Computed values

* Nb$_2$Se on an AlSb(001) substrate: r2SCAN with HSE06 band edges (remark: this method failed its lab check) electron barrier height 0.95 eV, hole barrier height 0.62 eV
* a-La$_{0.5}$Tb$_{0.5}$O$_{1.09}$N$_{0.27}$/Si insulator-semiconductor interface: r2SCAN with hybrid band edges (remark: a learned potential made the glass; this method failed its lab check; 4f levels left out) conduction-band offset ΔE$_c$ (barrier for electrons) 1.072 eV, valence-band offset ΔE$_v$ (barrier for holes) 1.227 eV
* NbC on AlN(000-1): r2SCAN with HSE06 band edges (remark: this method failed its lab check) electron barrier height 3.00 eV, hole barrier height 2.61 eV
* TiGa$_3$(112) on top of GeAsSe(001): r2SCAN+rVV10 with HSE06 band edges (remark: this method failed a lab check: a barrier's change between two metals on one substrate) electron barrier height 0.74 eV, hole barrier height 1.54 eV
* film of Ir(001) on lithium niobate-structured LiNbO$_3$(11−20): r2SCAN+rVV10 with HSE06 band edges electron barrier height 1.35 eV
* VIr$_3$(110) on top of Ca$_3$SiO(001): r2SCAN+rVV10 with HSE06 band edges (remark: this method failed a lab check: a barrier's change between two metals on one substrate) electron barrier height 0.62 eV, hole barrier height -0.06 eV
* ZrCr2 on Si(111): r2SCAN with HSE06 band edges (remark: this method failed its lab check) electron barrier height 0.34 eV, hole barrier height 0.78 eV
* Ag(111) on YF3(010) (β-YF3 structure): r2SCAN+rVV10 with HSE06 band edges electron barrier height 3.69 eV
* Pt$_2$Si on a GaSb(100) substrate: r2SCAN with HSE06 band edges (remark: this method failed a lab check: a barrier's change between two contacts on one III–V crystal; this method failed a lab check: a barrier's change between two nitrides or other such compounds on Si or Ge) electron barrier height 0.48 eV, hole barrier height 0.05 eV
* single-layer MoTe$_2$/Sb(0001): r2SCAN+rVV10 with HSE06 band edges (remark: this method failed a lab check: a barrier's change between two contacts, against spectra) electron barrier height 0.341 eV, hole barrier height 1.034 eV
* Al in place of Ge or Si at the interface of NiSi0.5Ge0.5(10-1) on Si0.5Ge0.5(111), 1.88×10¹⁴ per cm²: r²SCAN (remark: a nearly equal site gives another shift; an idealized interface; this method failed its lab check) electron Schottky barrier height 0.38 eV, Φ$_{Bp}$ 0.22 eV
* Ni_Ti at the Ti$_3$SiC$_2$(0001)/4H-SiC(0001) interface, 3.05×10¹⁴/cm²: r²SCAN (remark: the cell has a built-in field; an idealized interface; this method failed its lab check on Si and Ge) electron Schottky barrier height 0.95 eV, Φ$_{Bp}$ 1.65 eV
* film of TiAl(101) on HfO$_2$(−111) (baddeleyite type): r2SCAN+rVV10 with HSE06 band edges electron barrier height 1.58 eV
* film of CuAu(101) on molybdite-structured MoO$_3$(100): r2SCAN+rVV10 with HSE06 band edges electron barrier height 0.39 eV
* film of Zr(0001) on β-YF3-structured YF$_3$(111): r2SCAN+rVV10 with HSE06 band edges electron barrier height 2.92 eV
* PtSn$_2$ on an AlN(10-10) substrate: r2SCAN with HSE06 band edges (remark: this method failed its lab check) electron barrier height 2.74 eV, hole barrier height 2.87 eV